* VN (P6_3/mmc), +1.5% (0001) biaxial strain: PBE theoretical band gap 0.00 eV [experiment: unstrained VN (NaCl type, Fm-3m): band gap = 0 eV (a metal, no gap)]
* SnSiO4 (P-42_1m), +0.75% (001) biaxial strain: rigid-ion Morse (force field) energy relative to the unstrained cell 1.550 meV/atom, mean in-plane stress, positive in tension 3.218 GPa